First-principles data

We ran B3LYP-D4/C-PCM with no outer waters on the aqueous species Ru(H2PO4)(H2O)5²⁺ (octahedral, doublet, ligand bound by 1 phosphoryl O, protonated at phosphoryl O ×2; ligand, in any protonation state: phosphate) and found that its length of the O–H bond to the most positive H atom is 0.974 angstrom, its ZPE correction is 442.1 kJ/mol and its ruthenium coordination number (CN) is 6.
When [Co(NO3)2(H2O)3] in water (distorted pentagonal bipyramidal, quartet, ligand bound by 4 O; ligand, in any protonation state: nitrate) is calculated with B3LYP-D4/C-PCM with no outer waters, the length of the O–H bond to the most positive H atom is 0.971 angstrom, the ZPE correction is 276.9 kJ/mol and the cobalt coordination number (CN) is 7.